First-principles data

We ran PW91 on triclinic SnGeSi$_{2}$O$_{8}$ in P1, triclinic ((001) in-plane biaxial strain of +1.2%) and found that its electron band mass is 0.66 mₑ.
We ran WC on vacancy-ordered double perovskite caesium hexachloroplatinate and found that its electron band mass is 0.88 mₑ.
We ran r²SCAN on monoclinic GaAlSe$_{3}$ in C2/m, monoclinic and found that its electron band mass is 0.11 mₑ.
When rhombohedral In$_{2}$Ga$_{2}$AlP$_{5}$ in R3m, rhombohedral is calculated with r2SCAN+rVV10, the electron band mass is 0.13 mₑ.
When monoclinic WMo$_{3}$S$_{6}$Se$_{2}$ in Cm, monoclinic ((100) in-plane biaxial strain of +1.5%) is calculated with r2SCAN+D3(BJ), the electron band mass is 0.64 mₑ.
When orthorhombic Ag$_{5}$PS$_{4}$I$_{2}$ in Amm2, orthorhombic is calculated with PBE, the electron band mass is 0.20 mₑ.
We ran PBEsol on orthorhombic zirconium titanate in Pmn2$_{1}$, orthorhombic (+2% biaxial strain in (001), no Poisson relaxation) and found that its electron band mass is 0.97 mₑ.
When Ta2O5 in Pmmn (-2.25% uniaxial strain along [010], other dimensions held) is calculated with r²SCAN, the electron band mass is 0.49 mₑ.
We ran LDA on CuInBr4 in C2/m (on the lattice of CuGaBr4) (remark: doubtful: the gap is so narrow that the bands may be inverted) and found that its electron band mass is 0.65 mₑ.
We ran PBE+SOC on KAlF4 in I-4m2 and found that its electron band mass is 0.60 mₑ.
When trigonal GeSc$_{4}$Te$_{7}$ in P-3m1, trigonal is calculated with PBE, the electron band mass is 0.60 mₑ.
When monoclinic Ge$_{5}$Si$_{9}$ in Cm, monoclinic (shear strain of +3.6% between the [001] and [010] directions) is calculated with PW91 (remark: doubtful: the k-points may have missed a band edge, or a crossing of bands), the electron band mass is 0.33 mₑ.
When orthorhombic YScGaN$_{3}$ in Imm2, orthorhombic (keeping the YScAlN$_{3}$ lattice) is calculated with r²SCAN, the electron band mass is 0.37 mₑ.
We ran PBE+D3 on beta-trisilicon tetranitride and found that its electron band mass is 0.49 mₑ. In experiments on Si3N4 (amorphous), the electron mass is 0.5 m_e (film, approximate value).
When monoclinic Ba$_{2}$SrTi$_{3}$O$_{9}$ in Pm, monoclinic ((001) in-plane biaxial strain of -1.6%) is calculated with PBE, the electron band mass is 0.76 mₑ.
We ran SCAN on Pb7S4Se3 in R3m (remark: doubtful) and found that its electron band mass is 0.15 mₑ.
We ran LDA on monoclinic GaAlN$_{2}$ in Cm, monoclinic ([010] axis strained uniaxially by +1%) and found that its electron band mass is 0.26 mₑ.
We ran PBE on tetragonal Tl$_{3}$BrI$_{2}$ in P4/mmm, tetragonal (remark: doubtful) and found that its electron band mass is 0.32 mₑ.
We ran PBE+D3(BJ) on trigonal LiPO$_{2}$ in P3m1, trigonal and found that its electron band mass is 1.21 mₑ.
We ran LDA on a free-standing 2D crystal of Mo$_{2}$SeS$_{3}$ (uniaxial strain ε$_{xx}$ = -1.2%, x ∥ shortest lattice vector) (remark: doubtful) and found that its electron band mass is 0.60 mₑ.
When tetragonal ZnSnO$_{2}$ in I4mm, tetragonal is calculated with LDA (VWN), the electron band mass is 0.25 mₑ.
We ran r²SCAN on hexagonal zinc(II) selenide in P6$_{3}$mc, hexagonal and found that its electron band mass is 0.13 mₑ. As measured, ZnSe (zincblende, F-43m) has an electron mass of 0.14 m_e.
We ran r²SCAN on a free-standing 2D crystal of aluminium monoselenide and found that its electron band mass is 0.50 mₑ.
We ran PBE+U on tetragonal Sr$_{2}$TiZrO$_{6}$ in P4/mmm, tetragonal (remark: doubtful) and found that its electron band mass is 0.89 mₑ.